First-principles data

[HSE] Cd1 Cu2 Ge1 Se2 Te2 (C2): theoretical energy gap between occupied and unoccupied states = 0.766 eV
[rev-vdW-DF2] half-Heusler lithium zinc arsenide (F4̄3m), (110)-oriented surface, 4.2 Å thick layer: E_vac − E_VBM = 4.3 eV
[SevenNet-0 (machine-learned potential)] Bi2 Pd9 Pt1 (P4/mmm), neutral vacant Bi site, 24-atom cell, chemical potentials of the pure elements: energy of formation = 2.2 eV
[SevenNet-l3i5 (machine-learned potential)] Rh3 Ti4 (R3̄), neutral C at an interstitial site, Rh-rich limit, 28-atom supercell: energy of formation = -0.4 eV
[AM05] Fe1 Ni2 Rh1 (P4/mmm), substitutional Cu impurity at the Fe site, x_Cu = 25%: density of states within about 0.4 eV of the Fermi energy = 1.226 states/eV per atom, spin polarization near the Fermi level = -9.22 %, net μ_spin per cell = 14.79 Bohr magnetons, largest on-site spin moment = 2.815 Bohr magnetons
[PET-OMat-S (machine-learned potential)] Hf2Nb4C3 (C2/m): V/N = 15 A^3/atom
[PET-OMat-S (machine-learned potential)] Al1 Fe1 Mn1 Zn1 (Pmmm): bulk elastic modulus = 121 GPa
[GGA-PBEsol] WPt2 (Cmcm), (001) surface, 9.0 Å film: density of states within about 0.2 eV of the Fermi energy = 0.770 states/eV per atom
[LDA] MgCo4Ge6 (I-42m), (001) surface, 12.9 Å film (remark: doubtful: it includes the strain energy of another functional's geometry): surface energy γ = 1.7 J m-2
[r²SCAN] Pb3Se2Te (P-3m1), (11-20) surface, 6.6 Å film: E_vac − E_CBM = 4.4 eV
[r²SCAN] Cu1 O6 Pt1 Sr3 (C2/c), substitutional Cr impurity at the Pt site, substituted fraction x = 1/4 (remark: not the ground state): net μ_spin per cell = 6 Bohr magnetons, largest on-site spin moment = 1.765 Bohr magnetons
[HSE] Ru2IrSi3 (P4/mmm), (101) surface, 5.6 Å film: theoretical bandgap energy = 0.0 eV
[LDA] WGe2 (I4/mmm), (101) surface, 12.3 Å film (remark: doubtful: it includes the strain energy of another functional's geometry): surface energy γ = 1.8 J m-2
[r²SCAN] As2 Mg1 Sb2 Sr4 Zn1 (Cm): V/N = 31 A^3/atom
[r²SCAN] Mo2 Nb3 Si2 V1 (Pmm2): transverse sound velocity v_t of the polycrystalline aggregate = 3.859 km s⁻¹, Debye temperature from elastic wave velocities = 515.6 K
[PBEsol+DMFT] Al2 Fe3 Si1 (P3̄m1), substitutional Zn impurity at the Si site, substituted fraction x = 1/9: maximum long-time d-shell magnetic moment in the paramagnetic phase = 0.825 Bohr magnetons, maximum instantaneous local moment of a d shell = 1.835 Bohr magnetons
[GGA-PBEsol] BaNiGa2 (R-3m), (10-10) surface, 3.6 Å film: density of states within about 0.2 eV of the Fermi energy = 1.213 states/eV per atom
[HSE] Rb2TeBr4I2 (I4/m), (101) surface, 19.1 Å film: theoretical bandgap energy = 2.6 eV
[HSE] Ga3 In2 P3 S3 (Pm), neutral S self-interstitial, 33-atom host supercell: theoretical largest energy gap near the Fermi level = 2.186 eV, theoretical energy gap between occupied and unoccupied states = 2.186 eV
[HISS] Ba1 Ca1 Pb4 (Pnma) (remark: doubtful: the cell and its end members may not have kept one structure): energy of mixing ΔE_mix (reference states: BaPb₂ and CaPb₂, both in space group Pnma) = 32.46 meV atom⁻¹
[HSE] Cu1 In1 Pd1 Rh1 (F4̄3m), substitutional Ag impurity at the Rh site, substituted fraction x = 1/8: density of states within about 0.4 eV of the Fermi energy = 0.197 states/eV per atom
[WC] Al1 Nb2 (I4/mcm), substitutional Zn impurity at the Al site, substituted fraction x = 1/16 (remark: doubtful: it includes the strain energy of another functional's geometry): energy of substitution = 0.4 eV
[SevenNet-l3i5 (machine-learned potential)] Ca3 Ge4 Ir2 (C2/m), (010)-oriented surface, 4.3 Å thick layer: surface energy γ = 0.8 J m-2
[GGA-PBEsol] As1 Mn1 Rb1 (P4/nmm), neutral vacant As site, 24-atom host supercell (remark: doubtful: this method may have relaxed the cell to another structure than the given one): density of states within about 0.4 eV of the Fermi energy = 0.469 states/eV per atom, spin polarization near the Fermi level = -1.61 %, net μ_spin per cell = 0.545 Bohr magnetons, largest on-site spin moment = 3.642 Bohr magnetons
[LDA] Al2 Ga1 La1 Pd1 (Imm2), (100)-oriented surface, 8.6 Å thick layer: density of states within about 0.2 eV of the Fermi energy = 0.696 states/eV per atom
[r²SCAN+rVV10] As3 H4 Mn1 N1 S6 (R3): largest on-site spin moment = 4.439 Bohr magnetons
[MVS] Sc3SiSe2 (Immm): density of states within about 0.4 eV of the Fermi energy = 0.323 states/eV per atom
[vdW-DF2] Ag1 Zr3 (Pm3̄n), substitutional Pd impurity at the Ag site, x_Pd = 12.5%: density of states within about 0.4 eV of the Fermi energy = 1.291 states/eV per atom
[DD-PBE0] F6 Ga1 Tl1 (R3̄), substitutional Zn impurity at the Ga site, substituted fraction x = 1/4: net μ_spin per cell = 1 Bohr magnetons
[LDA] C2 Sb1 Si1 Ti4 (P6̄m2), neutral antisite Si on the C sublattice, 32-atom host supercell: density of states within about 0.4 eV of the Fermi energy = 0.521 states/eV per atom
[HSE] Ag1 Al1 (P2₁/m), (001)-oriented surface, 6.6 Å thick layer: theoretical bandgap energy = 0.0 eV
[r²SCAN+D3(BJ)] Cr1 S6 Ta2 (P3̄1m): ΔE_f = -1.2 eV atom⁻¹